Simulation summary

| compound | symmetry | system | method | remark | lowest diagonal component of the elastic dipole tensor in its principal axes, for charge state +2 and a Fermi level at the valence band edge (positive if it swells the crystal) [eV] | median eigenvalue of P_ij for q = +2 and E_F = E_v (positive = lattice expansion) [eV] | P_max(q = +2, E_F = E_VBM), largest eigenvalue of the elastic dipole tensor (positive = expansion) [eV] |
|---|---|---|---|---|---|---|---|
| InGaZnO4 (IGZO) | P2/m | S at an interstitial site (S_{i}), with its cations ordered, in the lowest form on its migration path | hybrid DFT (HSE06) | a rival form or path lies close; not checked against measurements | 15.6 | 22.8 | 30.2 |